First-principles data

HfZrO4 (#7), complex formed by a W dopant on a Hf site and a Mg dopant on a Hf site, spin-1/2 center of approximate C1 symmetry in the +1 charge state, polar o-phase, Hf and Zr ordered on alternate (001) planes
functional: DFT-HSE06
total net spin on hafnium atoms: -0.01 electrons
total net spin on magnesium atoms: 0.00 electrons
total net spin on oxygen atoms: 1.03 electrons
total net spin on tungsten atoms: 0.00 electrons
total net spin on zirconium atoms: -0.02 electrons

baddeleyite-type HfO2, complex formed by a Zr dopant on a Hf site and a Sc dopant on a Hf site, charge state +1, total spin 1, approximate point group C1
functional: PBEsol on HSE06 geometries
total net spin on hafnium atoms: -0.05 electrons
total net spin on oxygen atoms: 2.07 electrons
total net spin on scandium atoms: -0.01 electrons
total net spin on zirconium atoms: 0.00 electrons

HfSiO4 (#141), Ti dopant on a Hf site, q = -2, S = 1, approx. Cs point group
functional: DD-PBE0 on HSE06 geometries
total net spin on hafnium atoms: 0.02 electrons
total net spin on oxygen atoms: 0.21 electrons
total net spin on silicon atoms: 0.02 electrons
total net spin on titanium atoms: 1.75 electrons